Calculated properties

According to r2SCAN, Sc2Co in #139 has an avg. Bader charge (Sc) of 1.18 e and an avg. Bader charge (Co) of -2.36 e. According to r2SCAN, PdAsO4 in Pnc2 has an avg. Bader charge (Pd) of 1.38 e, an avg. Bader charge (As) of 2.84 e and an avg. Bader charge (O) of -1.06 e.